First-principles data

When YScIn2N4 (Cm) is calculated with r²SCAN, the mean distance from In to its 6 nearest neighbours is 2.350 Å.